First-principles data

Cu1 Hf1 In1 Ni1 (space group F-43m) / PET-OMat-S (machine-learned potential) / longitudinal speed of sound in a polycrystal 4.281 km/s / transverse speed of sound in a polycrystal 2.154 km/s / elastic Debye temperature 286.6 K
CdScAsSe (space group R3m) / r2SCAN / calculated band gap 2.04 eV